[HSE06] AlBiO6W (P312, no. 149): calculated energy band gap = 2.8 eV
[the learned potential PET-OMATPES, at its own relaxed structure and not DFT's] Th2Ni2SnBi (P-4m2): MLIP-relaxed volume = 23.92 A^3/atom, MLFF-predicted E_form after MLFF relaxation = -0.671 eV atom⁻¹, ML-potential decomposition energy (negative if stable, all structures relaxed with the same potential) = 24 meV per atom
[r2SCAN] BSe3Tl (Cc, no. 9): ε_∞ = 7.75
[r2SCAN+rVV10] Ba3MnN3 (P63/m, no. 176): D_calc = 5.44 g/cm³, decomposition energy ΔE_d (compound minus competing phases) = -58 meV per atom, cohesion energy = 4.39 eV atom⁻¹, DOS at the Fermi level = 0.32 per eV per atom